Relaxed structures from a DFT study of an extra B atom in amorphous Al60Ti40

They can include metastable forms, forms that only their symmetry keeps from distorting, and reference structures, such as a clean host or a free molecule. Many lattices were held, and may come from another functional. Learned potentials proposed many of the starting structures, and made any amorphous part.

A cell of the glass with one added B atom (60 Al, 1 B and 40 Ti atoms), relaxed in r2SCAN:
101
Lattice="11.798 0.0492 0.2584 0.0473 12.0087 0.0142 0.26 0.0121 11.5591" pbc="T T T"
Ti 3.573 11.764 0.131
Ti 2.118 7.73 0.435
Al 0.042 5.717 0.601
Al 6.179 10.459 0.556
Al 0.639 0.406 0.746
Ti 4.853 3.017 0.839
Ti 2.631 4.747 1.164
Al 11.059 8.129 1.448
Al 6.171 7.787 1.454
Ti 8.633 9.347 1.484
Al 1.075 9.894 1.642
Al 9.74 4.414 1.691
Al 8.506 6.689 1.688
Al 3.907 9.66 1.949
Al 2.553 2.123 2.133
Ti 5.895 5.115 2.079
Ti 7.566 2.559 2.15
Al 7.95 11.924 2.164
Al 10.515 1.945 2.294
Ti 5.047 0.487 2.428
Al 3.783 6.862 2.554
Ti 10.578 11.234 2.552
Ti 0.526 3.967 2.753
Ti 1.072 6.77 2.869
Al 2.427 11.697 2.955
Al 6.395 10.008 3.183
Ti 3.239 4.268 3.677
Al 7.993 4.885 3.696
Ti 10.217 6.442 3.693
B 0.564 10.713 3.752
Al 5.522 2.913 3.858
Ti 2.277 8.979 3.924
Ti 7.53 7.613 4.012
Al 11.072 8.988 3.981
Ti 0.259 1.067 4.148
Al 8.704 10.274 4.221
Al 9.292 0.927 4.364
Ti 10.264 3.553 4.59
Al 4.324 10.779 4.61
Ti 6.514 0.495 4.719
Al 5.557 5.607 4.699
Al 4.922 8.178 4.656
Ti 3.387 1.437 4.873
Al 2.663 6.655 5.118
Al 0.201 5.57 5.176
Al 7.752 2.901 5.464
Al 1.355 3.225 5.531
Al 1.8 11.082 5.557
Ti 6.685 9.753 5.901
Ti 0.579 8.299 6.031
Al 9.395 8.253 6.037
Ti 10.674 10.965 6.037
Ti 9.075 5.48 6.126
Al 3.942 3.784 6.288
Ti 6.876 7.187 6.637
Ti 3.282 8.923 6.704
Ti 9.748 1.729 6.84
Al 5.021 11.683 6.887
Al 0.594 1.006 6.985
Al 7.942 11.824 7.017
Al 6.386 4.594 7.086
Al 4.35 6.331 7.094
Al 11.208 3.982 7.372
Ti 6.085 2.036 7.461
Ti 1.809 5.539 7.527
Al 3.168 1.677 7.741
Al 11.088 6.591 7.803
Al 1.09 10.285 8.048
Al 8.018 9.394 8.12
Al 5.417 8.811 8.252
Ti 8.656 3.907 8.426
Al 10.598 9.136 8.441
Al 8.643 6.647 8.745
Al 10.544 11.753 8.81
Al 1.354 3.266 8.884
Ti 4.112 4.187 9.046
Al 3.571 11.241 8.965
Al 6.048 6.217 9.109
Al 8.174 1.262 9.21
Al 3.238 7.378 9.247
Al 10.734 2.293 9.396
Ti 6.25 11.146 9.41
Ti 0.559 7.676 9.637
Ti 1.191 0.598 9.684
Al 4.851 1.49 9.843
Al 6.549 3.461 10.003
Ti 10.829 5.088 9.999
Al 1.955 5.386 10.274
Ti 7.141 8.314 10.437
Al 2.064 9.953 10.52
Al 8.684 10.537 10.483
Al 4.601 9.089 10.841
Al 9.818 7.735 10.859
Al 2.792 2.459 11.057
Ti 7.713 5.571 11.149
Al 8.984 3.139 11.156
Ti 11.307 10.208 11.219
Ti 4.852 6.181 11.422
Ti 10.052 0.613 11.535
Al 6.864 1.03 11.599
Ti 11.982 3.092 11.686

A cell of the glass with one added B atom (60 Al, 1 B and 40 Ti atoms), relaxed in r2SCAN:
101
Lattice="11.798 0.0492 0.2584 0.0473 12.0087 0.0142 0.26 0.0121 11.5591" pbc="T T T"
Ti 3.425 11.754 0.104
B 0.393 11.309 0.183
Ti 2.216 7.629 0.383
Al 6.128 10.479 0.518
Ti 4.918 3.094 0.764
Al 11.825 5.867 0.813
Al 0.759 1.082 1.181
Ti 2.687 4.829 1.217
Ti 8.588 9.365 1.349
Al 6.159 7.808 1.368
Al 1.21 9.79 1.547
Al 10.983 8.198 1.596
Al 9.704 4.506 1.681
Al 8.458 6.719 1.724
Al 3.943 9.695 1.916
Ti 5.926 5.14 2.093
Al 8.062 11.968 2.107
Ti 7.475 2.621 2.184
Al 10.3 2.015 2.264
Ti 5.057 0.391 2.382
Al 2.883 2.192 2.361
Ti 10.804 11.231 2.406
Ti 0.525 3.884 2.573
Al 3.83 6.887 2.591
Ti 1.074 6.835 2.878
Al 2.366 11.705 2.96
Al 6.425 10.031 3.147
Al 7.993 4.945 3.745
Ti 10.212 6.526 3.747
Al 5.297 2.857 3.761
Ti 3.033 4.408 3.878
Ti 2.352 8.99 3.885
Ti 7.476 7.626 3.98
Al 8.847 10.175 4.045
Ti 0.269 1.298 4.136
Al 11.321 9.181 4.071
Al 9.329 0.872 4.373
Ti 10.225 3.545 4.535
Al 4.341 10.748 4.588
Ti 6.519 0.495 4.7
Al 5.537 5.578 4.704
Al 4.934 8.18 4.714
Ti 3.364 1.265 5.02
Al 0.302 5.466 5.102
Al 2.65 6.761 5.16
Al 7.681 2.898 5.418
Al 1.352 10.935 5.396
Al 1.485 3.144 5.743
Ti 6.797 9.745 5.838
Al 9.412 8.243 5.996
Ti 0.562 8.272 6.053
Ti 9.145 5.434 6.152
Ti 10.358 10.936 6.202
Al 4.053 3.697 6.292
Ti 6.92 7.176 6.592
Ti 3.255 9.008 6.709
Ti 9.68 1.721 6.853
Al 5.033 11.648 6.876
Al 0.544 0.917 7.027
Al 7.81 11.889 7.046
Al 6.429 4.594 7.117
Al 4.385 6.321 7.054
Al 11.213 3.906 7.336
Ti 6.066 2.03 7.504
Ti 1.871 5.45 7.468
Al 3.169 1.677 7.78
Al 11.151 6.496 7.76
Al 8.068 9.492 8.087
Al 1.035 10.248 8.05
Al 5.476 8.804 8.186
Ti 8.674 3.852 8.424
Al 10.563 9.022 8.421
Al 8.69 6.62 8.712
Al 10.506 11.708 8.839
Al 1.351 3.222 8.899
Al 3.488 11.195 8.951
Ti 4.133 4.204 9.068
Al 6.083 6.283 9.096
Al 8.156 1.24 9.234
Al 3.282 7.297 9.212
Al 10.741 2.231 9.394
Ti 6.161 11.166 9.392
Ti 0.582 7.625 9.556
Ti 1.173 0.554 9.901
Al 4.771 1.503 9.893
Al 6.573 3.447 9.972
Ti 10.83 5.027 9.951
Al 1.944 5.336 10.271
Ti 7.276 8.393 10.414
Al 1.954 9.876 10.526
Al 8.551 10.777 10.52
Al 4.62 9.068 10.764
Al 9.887 7.502 10.916
Ti 11.117 9.943 11.014
Al 2.75 2.552 11.194
Al 8.98 3.081 11.189
Ti 7.742 5.563 11.151
Ti 4.901 6.12 11.408
Ti 10.324 0.544 11.574
Al 6.865 1.036 11.589
Ti 11.872 3.225 11.622

A cell of the glass with one added B atom (60 Al, 1 B and 40 Ti atoms), relaxed in r2SCAN:
101
Lattice="11.6232 -0.1235 -0.0009 -0.1249 11.9478 0.0285 -0.003 0.0276 11.9015" pbc="T T T"
Al 3.684 2.173 0.145
Ti 9.955 6.242 0.1
Al 4.981 6.233 0.163
Al 8.414 1.622 0.584
Al 0.839 5.149 0.825
Al 7.759 4.465 0.933
Al 1.149 2.406 1.137
Ti 2.062 9.719 1.309
Ti 3.376 4.418 1.429
Al 4.022 11.89 1.405
Al 4.8 9.075 1.454
Ti 5.918 2.32 1.602
Ti 7.874 9.054 1.629
Al 0.478 11.787 1.63
B 5.724 4.623 1.733
Al 9.514 11.269 1.726
Al 2.889 7.189 1.758
Al 10.816 8.753 1.793
Al 6.689 11.598 1.915
Al 10.217 4.574 2.431
Ti 10.476 1.767 2.59
Ti 5.907 6.762 2.602
Al 8.888 6.764 2.679
Al 3.261 2.005 2.845
Ti 0.472 6.701 3.053
Ti 0.984 3.833 3.392
Al 7.837 1.581 3.632
Al 4.995 3.716 3.636
Ti 7.51 4.551 3.628
Al 3.614 10.547 3.614
Al 6.057 9.589 3.719
Al 3.057 5.568 3.912
Al 1.575 8.934 3.909
Ti 11.366 10.665 3.973
Al 1.008 1.318 4.121
Ti 5.372 0.826 4.229
Ti 8.346 10.733 4.2
Ti 4.016 7.947 4.309
Al 10.133 8.359 4.391
Al 9.476 3.197 4.831
Ti 10.246 5.713 4.883
Ti 7.486 7.695 4.857
Al 10.07 0.691 4.988
Al 5.51 5.689 5.185
Al 3.011 0.181 5.498
Ti 2.957 3.114 5.451
Al 1.139 5.186 5.581
Ti 6.447 3.11 5.87
Ti 0.576 7.67 6.114
Ti 5.077 10.569 6.118
Ti 0.081 2.923 6.293
Al 7.938 5.508 6.278
Al 0.664 0.063 6.443
Ti 7.511 0.633 6.427
Al 2.86 9.211 6.375
Ti 10.057 10.203 6.406
Al 3.241 6.338 6.629
Al 5.422 7.82 6.652
Al 7.52 9.828 6.651
Al 4.771 1.278 6.932
Al 9.51 7.524 6.918
Al 10.931 5.247 7.432
Al 10.073 0.865 7.468
Ti 8.836 3.243 7.479
Al 4.409 3.986 7.747
Al 0.708 9.706 7.709
Al 1.989 1.895 7.939
Ti 1.833 4.591 8.218
Ti 2.99 11.347 8.329
Al 6.777 4.843 8.481
Ti 7.268 7.886 8.526
Al 6.587 2.205 8.664
Al 4.541 9.118 8.723
Al 2.062 7.454 8.827
Al 6.355 11.14 8.854
Al 9.153 10.143 9.005
Al 10.92 2.733 9.168
Al 9.181 5.773 9.186
Ti 0.067 11.851 9.175
Ti 4.797 6.536 9.292
Ti 10.921 7.898 9.275
Al 3.984 1.685 9.542
Ti 8.726 0.844 9.644
Al 0.09 5.467 10.133
Al 1.483 9.792 10.182
Ti 8.23 3.449 10.396
Ti 1.63 3.077 10.549
Ti 5.267 3.881 10.712
Al 2.825 5.478 10.753
Al 7.179 6.125 10.773
Al 8.725 8.364 10.884
Al 4.221 10.768 10.878
Ti 6.091 8.697 10.994
Ti 6.12 0.908 11.141
Ti 3.397 8.271 11.121
Ti 2 0.244 11.206
Ti 10.765 10.132 11.367
Al 7.986 10.891 11.438
Ti 10.867 0.964 11.509
Al 0.721 7.767 11.794
Al 10.48 3.523 11.899

A cell of the glass with one added B atom (60 Al, 1 B and 40 Ti atoms), relaxed in r2SCAN:
101
Lattice="11.6232 -0.1235 -0.0009 -0.1249 11.9478 0.0285 -0.003 0.0276 11.9015" pbc="T T T"
Al 10.477 3.492 0.012
Ti 9.958 6.263 0.123
Al 3.732 2.125 0.159
Al 8.482 1.65 0.634
Al 0.832 5.151 0.823
Al 1.179 2.4 1.145
Al 7.909 4.42 1.071
Ti 2.092 9.704 1.31
Ti 3.351 4.377 1.376
Al 4.826 8.976 1.398
Al 4.122 11.861 1.43
Ti 5.971 2.434 1.612
Al 2.811 7.123 1.617
Al 0.5 11.753 1.644
Ti 7.782 8.989 1.708
Al 9.56 11.233 1.745
Al 10.81 8.741 1.797
Al 6.795 11.718 1.92
Ti 5.843 5.967 2.334
Al 10.289 4.532 2.476
Ti 10.514 1.734 2.598
Al 8.86 6.646 2.646
Al 3.302 1.998 2.863
B 6.036 8.067 2.891
Ti 0.424 6.7 3.028
Ti 1.032 3.804 3.396
Al 3.491 10.597 3.636
Al 7.888 1.59 3.722
Al 5.015 3.654 3.681
Ti 7.626 4.453 3.842
Al 3.121 5.542 3.835
Al 6.031 9.954 3.787
Al 1.673 8.804 3.87
Ti 11.488 10.592 4.029
Al 1.054 1.304 4.143
Ti 4.22 7.961 4.206
Ti 8.437 10.78 4.198
Ti 5.405 0.819 4.25
Al 10.022 8.377 4.339
Ti 7.344 7.714 4.679
Al 9.65 3.159 4.865
Ti 10.194 5.719 4.9
Al 10.173 0.659 4.993
Al 5.487 5.629 5.179
Al 3.021 0.209 5.544
Ti 2.95 3.133 5.511
Al 1.131 5.218 5.537
Ti 6.434 3.102 5.974
Ti 0.516 7.686 6.069
Ti 5.052 10.574 6.171
Al 2.845 9.194 6.305
Ti 0.158 2.946 6.367
Al 7.862 5.612 6.368
Ti 10.046 10.235 6.427
Al 0.681 0.102 6.488
Ti 7.526 0.615 6.463
Al 3.236 6.335 6.579
Al 5.417 7.804 6.616
Al 7.508 9.804 6.566
Al 9.479 7.576 6.906
Al 4.786 1.252 6.989
Al 10.056 0.937 7.45
Al 10.897 5.302 7.442
Ti 8.82 3.307 7.48
Al 0.682 9.72 7.659
Al 4.354 3.951 7.828
Al 2.03 1.909 8.013
Ti 1.78 4.632 8.193
Ti 2.924 11.327 8.323
Ti 7.245 7.916 8.506
Al 6.737 4.842 8.555
Al 4.525 9.162 8.649
Al 6.611 2.2 8.694
Al 2.024 7.516 8.739
Al 6.374 11.165 8.852
Al 9.098 10.127 9.015
Al 10.914 2.741 9.208
Al 9.124 5.805 9.217
Ti 4.725 6.568 9.185
Ti 0.003 11.875 9.174
Ti 10.888 7.911 9.265
Al 4.041 1.579 9.596
Ti 8.766 0.845 9.668
Al 0.029 5.465 10.13
Al 1.382 9.815 10.134
Ti 8.179 3.456 10.467
Ti 1.675 3.097 10.566
Ti 5.164 3.93 10.708
Al 2.721 5.579 10.691
Al 4.277 10.88 10.813
Al 7.121 6.111 10.887
Al 8.687 8.338 10.887
Ti 6.071 8.766 10.865
Ti 3.348 8.424 11.022
Ti 2.001 0.22 11.192
Ti 6.232 0.978 11.191
Ti 10.723 10.121 11.38
Ti 10.903 0.954 11.539
Al 7.998 10.887 11.473
Al 0.708 7.781 11.768
Al 4.801 6.402 11.872

A cell of the glass with one added B atom (60 Al, 1 B and 40 Ti atoms), relaxed in r2SCAN:
101
Lattice="11.991 -0.2437 -0.1009 -0.2432 12.0765 0.072 -0.0909 0.0735 11.3782" pbc="T T T"
Ti 6.546 4.625 0.047
Ti 4.701 2.116 0.058
Al 0.484 6.013 0.125
Al 5.888 11.877 0.34
Ti 10.691 9.862 0.417
Ti 2.787 7.36 0.692
Al 8.016 9.074 0.72
Al 0.572 3.257 0.96
Al 1.322 9.63 1.048
Al 4.125 9.783 1.065
Al 3.094 0.169 1.183
Ti 5.814 7.538 1.222
Ti 0.3 0.472 1.513
Al 8.395 6.341 1.496
Ti 10.137 1.901 1.835
Al 4.424 5.387 1.819
Ti 11.416 7.299 1.877
Al 8.259 3.719 1.994
Al 7.606 0.962 2.104
Al 10.814 4.594 2.121
Ti 2.938 2.751 2.221
Al 5.644 3.072 2.357
Al 9.39 11.236 2.416
Ti 1.752 5.488 2.607
Ti 6.481 10.352 2.632
Al 9.392 8.559 3.107
Al -0.213 10.189 3.137
Ti 5.151 0.486 3.174
Al 1.734 8.182 3.222
Al 0.385 2.886 3.466
Al 3.599 10.262 3.495
Al 2.156 0.538 3.629
Ti 6.685 5.297 3.599
Ti 4.266 7.559 3.647
Al 6.889 7.932 3.647
Al 9.358 5.999 3.992
Al 11.076 0.493 4.099
Ti 9.601 3.143 4.348
Al 4.059 4.843 4.283
Al 6.933 2.502 4.507
B 7.778 9.717 4.524
Ti 8.285 0.037 4.553
Al -0.126 5.294 4.603
Ti 11.561 7.875 4.832
Ti 4.165 2.225 4.921
Al 9.894 10.116 5.117
Al 2.189 6.519 5.351
Ti 5.609 9.745 5.406
Ti 2.06 3.636 5.494
Al 2.735 9.157 5.658
Al 5.734 6.818 5.829
Al 0.354 10.622 5.796
Al 3.5 11.707 5.751
Ti 8.438 7.86 5.925
Al 11.583 2.561 6.04
Al 1.515 1.008 6.19
Ti 7.873 4.841 6.242
Al 10.355 6.023 6.439
Ti 6.185 0.46 6.451
Al 8.441 2.146 6.594
Ti 10.495 0.161 6.723
Al 7.998 10.481 6.807
Al 5.751 3.169 6.937
Ti 3.768 5.155 7.092
Al 0.747 5.116 7.211
Al 1.054 8.129 7.42
Ti 10.563 8.797 7.455
Ti 3.867 7.874 7.684
Ti 3.754 1.437 7.762
Al 4.488 10.505 7.923
Al 6.535 8.535 7.963
Ti 10.215 3.67 8.058
Ti 1.664 10.996 8.111
Al 6.128 5.827 8.222
Ti 0.389 1.576 8.491
Al 2.304 3.494 8.451
Ti 8.746 6.398 8.452
Al 8.986 1.008 8.848
Al 7.743 3.837 8.908
Al 11.309 6.143 8.918
Al 6.134 1.595 9.148
Al 6.771 11.236 9.08
Al 10.767 11.019 9.159
Al 4.685 3.849 9.373
Al 2.071 6.417 9.358
Ti 8.688 9.39 9.416
Al 0.275 4.012 9.874
Ti 0.262 8.793 9.987
Al 2.886 9.305 9.985
Al 3.727 11.892 10.091
Al 4.584 6.64 10.241
Al 7.252 7.146 10.447
Ti 5.614 9.366 10.462
Ti 2.056 1.891 10.579
Al 0.923 11.471 10.626
Al 10.778 1.649 10.666
Al 9.923 7.394 10.837
Ti 9.644 4.582 10.906
Ti 7.974 2.239 11.073
Ti 2.735 4.52 11.303
Ti 8.523 11.669 11.264

A cell of the glass after its guest was taken out (60 Al and 40 Ti atoms), relaxed in r2SCAN:
100
Lattice="11.991 -0.2437 -0.1009 -0.2432 12.0765 0.072 -0.0909 0.0735 11.3782" pbc="T T T"
Ti 6.548 4.619 0.042
Ti 4.719 2.104 0.055
Al 0.496 6.01 0.116
Ti 10.699 9.865 0.4
Al 5.914 11.85 0.382
Ti 2.796 7.367 0.699
Al 8.01 9.091 0.732
Al 0.59 3.252 0.964
Al 1.341 9.656 1.058
Al 4.179 9.77 1.102
Al 3.116 0.162 1.186
Ti 5.825 7.502 1.222
Ti 0.322 0.447 1.53
Al 8.404 6.311 1.471
Ti 10.156 1.88 1.839
Al 4.407 5.368 1.817
Ti 11.422 7.288 1.855
Al 8.273 3.704 1.973
Al 7.631 0.972 2.115
Al 10.82 4.577 2.123
Ti 2.954 2.752 2.213
Al 5.657 3.057 2.346
Al 9.388 11.23 2.447
Ti 1.74 5.477 2.611
Ti 6.551 10.358 2.723
Al 9.394 8.542 3.035
Al -0.206 10.171 3.136
Ti 5.174 0.469 3.203
Al 1.719 8.169 3.223
Al 0.408 2.889 3.469
Al 3.6 10.258 3.505
Al 2.174 0.525 3.619
Ti 6.675 5.292 3.558
Ti 4.269 7.568 3.633
Al 6.924 7.912 3.657
Al 9.343 6.002 3.973
Al 11.156 0.472 4.084
Ti 9.594 3.1 4.337
Al 4.066 4.843 4.303
Al 6.923 2.557 4.521
Ti 8.363 0.213 4.59
Al -0.14 5.271 4.621
Ti 11.498 7.87 4.803
Ti 4.158 2.207 4.913
Al 9.804 10.123 5.042
Al 2.182 6.51 5.347
Ti 2.08 3.628 5.523
Ti 5.542 9.7 5.468
Al 2.659 9.16 5.631
Al 5.708 6.81 5.818
Al 0.26 10.591 5.848
Al 3.489 11.697 5.758
Ti 8.392 7.828 5.925
Al 11.585 2.581 6.03
Al 1.492 0.987 6.169
Ti 7.847 4.858 6.233
Ti 6.172 0.45 6.397
Al 10.339 6.027 6.43
Al 8.425 2.173 6.614
Ti 10.496 0.171 6.687
Al 7.985 10.511 6.847
Al 5.714 3.185 6.934
Ti 3.737 5.195 7.147
Al 0.738 5.109 7.222
Al 1.004 8.134 7.404
Ti 10.495 8.797 7.415
Ti 3.854 7.918 7.663
Ti 3.728 1.436 7.762
Al 4.506 10.535 7.947
Al 6.548 8.549 7.961
Ti 10.215 3.676 8.061
Ti 1.671 10.989 8.106
Al 6.129 5.837 8.216
Ti 8.742 6.401 8.444
Ti 0.388 1.584 8.468
Al 2.3 3.502 8.471
Al 9.044 0.998 8.849
Al 7.737 3.843 8.903
Al 11.303 6.148 8.915
Al 6.128 1.6 9.123
Al 10.786 10.997 9.113
Al 6.792 11.259 9.116
Al 4.695 3.845 9.373
Al 2.057 6.458 9.353
Ti 8.695 9.401 9.445
Al 0.268 4.008 9.88
Ti 0.256 8.804 9.998
Al 2.89 9.319 10.006
Al 3.75 11.895 10.105
Al 4.577 6.65 10.221
Al 7.251 7.15 10.445
Ti 5.623 9.366 10.468
Ti 2.064 1.891 10.579
Al 0.917 11.482 10.618
Al 10.821 1.627 10.68
Al 9.923 7.39 10.836
Ti 9.65 4.569 10.898
Ti 7.988 2.216 11.06
Ti 2.739 4.526 11.27
Ti 8.562 11.685 11.274

A cell of the glass after its guest was taken out (60 Al and 40 Ti atoms), relaxed in r2SCAN:
100
Lattice="11.991 -0.2437 -0.1009 -0.2432 12.0765 0.072 -0.0909 0.0735 11.3782" pbc="T T T"
Ti 6.571 4.759 0.022
Ti 5.166 1.442 0.113
Al 0.586 5.921 0.18
Ti 10.71 9.8 0.587
Al 7.856 9.549 0.823
Al 0.838 3.146 0.86
Ti 2.792 7.424 0.902
Al 1.357 9.685 1.191
Al 5.378 10.821 1.225
Al 3.109 0.063 1.305
Ti 5.632 7.893 1.271
Al 8.268 6.513 1.488
Ti 0.296 0.449 1.617
Ti 11.283 7.269 1.748
Al 7.531 0.705 1.85
Ti 10.141 1.903 1.942
Al 4.542 5.442 1.867
Al 8.329 3.818 2.015
Al 10.897 4.57 1.963
Al 5.829 3.027 2.124
Ti 3.121 2.723 2.256
Al 9.485 11.292 2.52
Ti 1.9 5.306 2.588
Al 9.333 8.583 3.039
Al 3.783 9.794 2.978
Al -0.205 10.153 3.236
Ti 5.178 0.433 3.297
Al 0.389 2.957 3.329
Al 1.535 7.947 3.265
Ti 6.719 5.308 3.565
Ti 7.024 10.435 3.585
Al 2.08 0.674 3.714
Al 6.803 7.873 3.669
Ti 4.14 7.292 3.813
Al 9.36 6.032 3.926
Al 11.29 0.562 4.186
Ti 9.755 3.236 4.436
Al 4.212 4.62 4.364
Al -0.145 5.497 4.444
Ti 8.571 0.542 4.489
Al 6.892 2.718 4.522
Ti 11.414 7.951 4.924
Al 9.755 10.198 4.997
Ti 3.988 2.039 5.132
Ti 1.945 3.697 5.28
Al 2.126 6.453 5.423
Al 2.492 9.08 5.495
Ti 5.275 9.475 5.549
Al 3.367 11.549 5.597
Ti 8.35 7.83 5.848
Al 5.709 6.646 5.88
Al 0.2 10.621 5.893
Ti 6.105 0.447 6.013
Al 11.634 2.539 6.299
Ti 7.854 4.886 6.256
Al 1.488 0.963 6.368
Al 10.322 6.024 6.448
Al 7.829 10.498 6.527
Al 8.41 2.2 6.689
Ti 10.499 0.123 6.771
Al 5.697 3.197 6.916
Ti 3.622 5.025 7.16
Al 0.732 5.116 7.251
Ti 10.329 8.818 7.44
Ti 3.739 7.723 7.537
Al 0.877 8.148 7.5
Al 3.909 10.293 7.838
Ti 3.953 1.068 7.877
Al 6.51 8.399 7.905
Al 2.159 3 7.99
Ti 10.215 3.771 8.195
Al 5.945 5.729 8.346
Ti 1.347 10.929 8.259
Al 6.187 11.124 8.352
Ti 8.628 6.426 8.453
Al 9.111 0.937 8.939
Ti 0.119 1.422 8.886
Al 6.409 1.583 8.887
Al 7.696 3.913 8.889
Al 11.227 6.17 9.003
Al 10.761 10.782 9.17
Al 2.014 6.473 9.422
Ti 8.353 9.771 9.449
Al 4.637 3.438 9.466
Al 0.572 4.031 9.768
Al 2.791 9.114 10.019
Ti 0.224 8.705 10.216
Al 3.647 11.563 10.168
Al 4.499 6.792 10.315
Ti 5.432 9.457 10.29
Ti 2.437 1.817 10.467
Al 7.134 7.359 10.487
Al 10.557 2.421 10.687
Al 9.724 7.665 10.713
Al 6.929 11.845 10.731
Al 0.755 11.51 10.763
Ti 9.406 4.919 10.895
Ti 7.901 2.376 11.068
Ti 9.771 -0.023 11.282
Ti 2.899 4.574 11.323

A cell of the glass with one added B atom (60 Al, 1 B and 40 Ti atoms), relaxed in r2SCAN:
101
Lattice="11.991 -0.2437 -0.1009 -0.2432 12.0765 0.072 -0.0909 0.0735 11.3782" pbc="T T T"
Ti 6.555 4.764 0.041
Ti 5.225 1.428 0.146
Al 0.591 5.943 0.192
Ti 10.735 9.834 0.527
Al 7.882 9.553 0.799
Al 0.802 3.196 0.881
Ti 2.804 7.453 0.919
Al 1.367 9.707 1.128
Al 5.408 10.833 1.245
Al 3.137 0.063 1.329
Ti 5.635 7.931 1.308
Ti 0.33 0.465 1.546
Al 8.243 6.51 1.511
Ti 11.273 7.28 1.734
Al 7.542 0.723 1.863
Ti 10.131 1.923 1.942
Al 4.538 5.462 1.876
Al 10.876 4.596 1.986
Al 8.31 3.827 2.054
Al 5.795 3.031 2.179
Ti 3.09 2.747 2.259
Al 9.492 11.3 2.484
Ti 1.891 5.336 2.586
Al 9.317 8.572 3.018
Al 3.75 9.805 2.962
Al 11.727 9.838 3.009
Ti 5.214 0.408 3.299
Al 0.388 2.996 3.332
Al 1.522 7.965 3.267
Ti 6.691 5.28 3.627
Ti 7.043 10.41 3.567
Al 2.055 0.735 3.748
Al 6.806 7.839 3.705
Ti 4.123 7.316 3.809
Al 9.359 6.046 3.948
Al 11.24 0.643 4.154
Al 4.113 4.66 4.371
Al -0.139 5.539 4.448
Ti 8.573 0.515 4.483
Al 6.972 2.712 4.517
Ti 9.803 3.253 4.462
Ti 11.483 8.038 4.982
Al 9.742 10.191 4.966
Ti 4.059 2.056 5.095
Ti 1.92 3.582 5.359
Al 2.151 6.385 5.423
Al 2.452 9.053 5.541
Ti 5.269 9.432 5.497
Al 0.309 10.838 5.528
Al 3.407 11.533 5.529
Al 5.679 6.607 5.894
Ti 8.352 7.83 5.875
Ti 6.165 0.446 6.006
Ti 7.905 4.895 6.28
Al 11.618 2.457 6.372
Al 1.548 0.915 6.518
Al 10.362 6.074 6.464
Al 7.799 10.466 6.505
Al 8.448 2.206 6.679
Ti 10.444 0.065 6.752
Al 5.744 3.231 6.904
Ti 3.582 4.965 7.24
Al 0.72 5.031 7.28
Ti 3.732 7.691 7.548
Al 0.857 7.932 7.503
Ti 10.337 8.788 7.476
Ti 4.116 1.038 7.804
Al 3.924 10.252 7.8
Al 6.449 8.407 7.904
Ti 1.221 10.614 7.993
Al 2.183 2.898 8.114
Ti 10.204 3.795 8.196
Al 5.93 5.729 8.366
Al 6.186 11.151 8.352
Ti 8.627 6.448 8.455
B 2.093 0.657 8.801
Al 9.093 0.952 8.938
Ti -0.029 1.437 8.942
Al 6.461 1.604 8.905
Al 7.703 3.937 8.909
Al 11.21 6.144 9.04
Al 10.714 10.777 9.156
Al 2.025 6.452 9.446
Ti 8.316 9.761 9.423
Al 4.676 3.415 9.501
Al 0.549 4.04 9.79
Al 2.79 9.134 9.989
Al 3.624 11.641 10.128
Ti 0.221 8.712 10.153
Al 4.504 6.811 10.338
Ti 5.408 9.501 10.302
Al 7.118 7.376 10.498
Ti 2.455 1.861 10.623
Al 0.834 11.509 10.612
Al 10.51 2.481 10.711
Al 9.71 7.692 10.715
Al 6.962 11.855 10.736
Ti 9.377 4.95 10.93
Ti 7.882 2.405 11.09
Ti 9.801 0.017 11.267
Ti 2.886 4.587 11.325
